Computed values

CdI2-type SiS2 (P-3m1)
functional: r2SCAN with the gap of HSE06, with independent particles
largest principal refractive index at 1550 nm: 2.71

MgMo₂N₂S₂ (P3̄m1, no. 164)
functional: r2SCAN with the gap of HSE06, with independent particles
largest principal refractive index at 1550 nm: 3.44

W2Si3As3Se4 (P-6)
functional: r2SCAN+rVV10 with the gap of HSE06, with independent particles
largest principal refractive index at 1550 nm: 3.42